Calculated properties

According to MACE-MPA-0 (machine-learned potential), AgInTe2 (R3m) has a shear modulus (Hill average) of 7.20 GPa, a Young's modulus (Hill average) of 20.18 GPa, an elastic constant C11 of 49.60 GPa, an elastic constant C12 of 31.10 GPa, an elastic constant C13 of 23.28 GPa and an elastic constant C33 of 54.37 GPa.
According to SevenNet-l3i5 (machine-learned potential), Ti3VC3N (Amm2) has a shear modulus (Hill average) of 156.8 GPa, a Young's modulus (Hill average) of 391.3 GPa, a Poisson's ratio (Hill average) of 0.247, a longitudinal speed of sound in a polycrystal of 9.486 km/s, a transverse speed of sound in a polycrystal of 5.495 km/s and an elastic Debye temperature of 849.3 K.
At the DFT-PBEsol level, cubic SnMg4GeO8 (F-43m) shows a shear modulus (Hill average) of 78.32 GPa, a Young's modulus (Hill average) of 201.2 GPa, an elastic constant C11 of 230.3 GPa, an elastic constant C12 of 118.0 GPa and an elastic constant C44 of 97.91 GPa.
According to DFT-PBEsol, cubic PtMn4Ta (F-43m) has a shear modulus (Hill average) of 114.8 GPa, a Young's modulus (Hill average) of 304.4 GPa, an elastic constant C11 of 440.0 GPa, an elastic constant C12 of 215.9 GPa, an elastic constant C44 of 116.7 GPa and a Poisson's ratio (Hill average) of 0.326.
According to MACE-MPA-0 (machine-learned potential), monoclinic HgAu2SiS3Te (Cm) has a shear modulus (Hill average) of 5.84 GPa, a Young's modulus (Hill average) of 15.43 GPa, a Poisson's ratio (Hill average) of 0.322, a longitudinal speed of sound in a polycrystal of 1.852 km/s, a transverse speed of sound in a polycrystal of 0.949 km/s and an elastic Debye temperature of 105.4 K.
At the PET-MAD-S 1.6 (machine-learned potential) level, hexagonal GaInBP3 (P63mc) shows a shear modulus (Hill average) of 48.44 GPa, a Young's modulus (Hill average) of 122.6 GPa, an elastic constant C11 of 139.8 GPa, an elastic constant C12 of 54.62 GPa, an elastic constant C13 of 44.69 GPa and an elastic constant C33 of 232.6 GPa.
At the DFT-PBEsol level, cubic WBaF6 (Fm-3m) shows a shear modulus (Hill average) of 14.41 GPa, a Young's modulus (Hill average) of 39.07 GPa, an elastic constant C11 of 114.0 GPa, an elastic constant C12 of 10.55 GPa, an elastic constant C44 of 3.71 GPa and a Poisson's ratio (Hill average) of 0.355.
At the SevenNet-0 (machine-learned potential) level, trigonal ScHgRbF6 (P312) shows a shear modulus (Hill average) of 9.04 GPa, a Young's modulus (Hill average) of 24.06 GPa, an elastic constant C11 of 49.47 GPa, an elastic constant C12 of 32.44 GPa, an elastic constant C13 of 12.30 GPa and an elastic constant C33 of 24.82 GPa.
According to rVV10, monoclinic SrBaGe4Sb4 (P2/m) has a shear modulus (Hill average) of 21.03 GPa, a Young's modulus (Hill average) of 52.86 GPa and a Poisson's ratio (Hill average) of 0.257.
According to PET-OMat-S (machine-learned potential), monoclinic VWNb2C4 (Cm) has a shear modulus (Hill average) of 150.6 GPa, a Young's modulus (Hill average) of 386.7 GPa, a Poisson's ratio (Hill average) of 0.284, a longitudinal speed of sound in a polycrystal of 7.461 km/s, a transverse speed of sound in a polycrystal of 4.097 km/s and an elastic Debye temperature of 614.3 K.
According to PET-OMat-S+D3(BJ) (machine-learned potential), rhombohedral Ca3SeO6 (R-3) has a shear modulus (Hill average) of 57.74 GPa, a Young's modulus (Hill average) of 149.0 GPa, an elastic constant C11 of 221.2 GPa, an elastic constant C12 of 84.47 GPa, an elastic constant C13 of 61.81 GPa and an elastic constant C33 of 207.8 GPa.
At the SevenNet-0 (machine-learned potential) level, hexagonal MoZr2B6 (P6/mmm) shows a shear modulus (Hill average) of 97.75 GPa, a Young's modulus (Hill average) of 259.6 GPa, an elastic constant C11 of 419.6 GPa, an elastic constant C12 of 194.5 GPa, an elastic constant C13 of 188.7 GPa and an elastic constant C33 of 308.8 GPa.